DFT results

InNbO4 in P2/c, Li substituting for In, 1 in 8 by DFT (PBEsol) (remark: doubtful: the cell isn't fully relaxed) -> ΔE_sub 3.63 eV